First-principles data

| Compound | Symmetry | System | Theory | Average outward breathing displacement of the defect's nearest neighbours [Å] | Displacement d_max of the most displaced host atom [Å] |
|---|---|---|---|---|---|
| B2 RuAl | Pm-3m, #221 | neutral Ru vacancy (V_Ru), 32-atom host supercell | r²SCAN | 0.019 | 0.021 |
| ordered In0.125Ga0.875Se | P3m1, #156 | neutral Se vacancy (V_Se) (site 1 of 8), 48-atom host supercell | PBE+D3(BJ) | -0.344 | 0.346 |
| AlB2-type MnB2 | P6/mmm, #191 | neutral Mn vacancy (V_Mn), 24-atom host supercell | PBE | -0.038 | 0.045 |
| CaMgH4 | P2_1/m, #11 | neutral Ca vacancy (V_Ca), 24-atom host supercell | PBE | 0.494 | 1.955 |
| BiSbSe2 | P3m1, #156 | neutral Se-on-Bi antisite defect (Se_Bi) (site 2 of 3), 36-atom host supercell | PBE+D3(BJ) | -0.072 | 0.259 |
| AgCuAl3 | P3m1, #156 | neutral Cu-on-Ag antisite defect (Cu_Ag), 30-atom host supercell | r²SCAN | -0.067 | 0.120 |
| HfZrCu2Si4 | P4mm, #99 | neutral Si vacancy (V_Si) (site 3 of 3), 32-atom host supercell | PBE | 0.030 | 0.046 |
| ordered Ga0.25Al0.75N | P-43m, #215 | neutral Ga-on-Al antisite defect (Ga_Al), 32-atom host supercell | PBEsol | 0.047 | 0.048 |
| SrAu2Se4 | I4_1/a, #88 | neutral Au vacancy (V_Au), 28-atom host supercell | LDA | -0.437 | 0.959 |
| NbW2MoS8 | P3m1, #156 | neutral Mo-on-W antisite defect (Mo_W) (site 1 of 2), 36-atom host supercell | PBE+D3(BJ) | 0.000 | 0.005 |
| Ga4Al3Sb7 | R3m, #160 | neutral Sb-on-Ga antisite defect (Sb_Ga) (site 4 of 4), 42-atom host supercell | r²SCAN | 0.270 | 0.291 |
| Sr3ZrTi2O9 | P-3m1, #164 | neutral Sr vacancy (V_Sr) (site 2 of 2), 30-atom host supercell | LDA | 0.054 | 0.115 |